corundum (Al₂O₃), N_O–C_O complex, charge 0, spin 1/2, about C1 symmetry, nucleus: Al with 5 O at 1.87 to 2.00 Å and 1 C at 2.04 Å, 2.04 Å from the atom with the most spin by HSE (remark: the isotropic part lacks core polarization) → a_iso(²⁷Al) 41.3 MHz, ²⁷Al anisotropic hyperfine constant b (A∥ = a + 2b) 6.21 MHz
wurtzite AlN [P6₃mc, no. 186], Nᵢ, charge +2, spin 1/2, about C1 symmetry, nucleus: Al with 4 N at 1.86 to 1.90 Å, 4.46 Å from the atom with the most spin by r2SCAN on HSE06 geometries (remark: the isotropic part lacks core polarization) → a_iso(²⁷Al) 6.56 MHz, ²⁷Al anisotropic hyperfine constant b (A∥ = a + 2b) 0.99 MHz